DFT results

## Aurivillius-phase SrBi2Ta2O9 (Cmc21), interstitial Ag
DD-RSH-CAM results
distance between Ag and its nearest neighbor O in the +3 charge state: 1.96 angstrom
distance between Ag and its nearest neighbor O in the +2 charge state: 2.12 angstrom
distance between Ag and its nearest neighbor O in the +1 charge state: 2.21 angstrom

## alpha-TeO2 (P41212), Ag on Te's site
r2SCAN results
distance between Ag and its nearest neighbor O in the +1 charge state: 2.12 angstrom
distance of the Ag atom from the lattice site, charge +1: 0.38 angstrom
distance between Ag and its nearest neighbor O in the -1 charge state: 2.03 angstrom
distance of the Ag atom from the lattice site, charge -1: 0.58 angstrom
distance between Ag and its nearest neighbor O in the -2 charge state: 2.11 angstrom
distance of the Ag atom from the lattice site, charge -2: 0.45 angstrom

## ferroelectric LiNbO3 (R3c), Ag on Nb's site
r2SCAN results
distance between Ag and its nearest neighbor O in the +6 charge state: 1.96 angstrom
distance of the Ag atom from the lattice site, charge +6: 0.31 angstrom
distance between Ag and its nearest neighbor O in the +4 charge state: 1.97 angstrom
distance of the Ag atom from the lattice site, charge +4: 0.31 angstrom
distance between Ag and its nearest neighbor O in the +3 charge state: 1.95 angstrom
distance of the Ag atom from the lattice site, charge +3: 0.27 angstrom

## alpha-BeO, interstitial silver atom
DD-RSH-CAM results
remark: this charge state isn't settled
distance between Ag and its nearest neighbor O in the -3 charge state: 2.07 angstrom
distance between Ag and its nearest neighbor O in the -4 charge state: 2.03 angstrom
distance between Ag and its nearest neighbor O in the -5 charge state: 2.04 angstrom